First-principles data

According to r2SCAN, a dilute Ca solute in AgAu2 (space group Immm) has a ΔH_sol(Ca on Au site) of -1.43 eV, an Au-site substitutional solution enthalpy of Ca at solute saturation of 1.04 eV, a Ca_Au defect relaxation volume ΔV_rel of 7.8 Å3 and a solute–vacancy binding energy of Ca substituting for Au of 0.24 eV.